DFT results

Nb₂Hf₂CN₃ [P4/mmm], Mo-for-Hf substitution (Mo(Hf)) (next to 6 N), 1 out of 8 / r²SCAN+SOC (remark: doubtful) / substitutional energy 2.89 eV
vanadium gold sulfide (V₂AuS₄) [Imm2], neutral Au vacancy (Vac(Au)), periodic cell with 35 atoms / HSE06 / near-Fermi-level density of states (DOS, window half-width ≈ 0.4 eV) 0.418 states/eV per atom